DFT results

At the r2SCAN on HSE06 geometries level, an interstitial Rh atom (Rh$_\text{i}$) in β-silicon nitride (charge -2, spin 1/2, about C3h symmetry, nucleus: Rh with 3 Si at 2.45 to 2.47 Å and 3 N at 2.55 to 2.58 Å, part of the defect and with the most spin) (remark: transition-metal guests' couplings missed their lab check; this charge is never the stable one; the orbital term is left out, and may be large) shows an anisotropic ¹⁰³Rh hyperfine constant b (A∥ = a + 2b) of 1.47 MHz.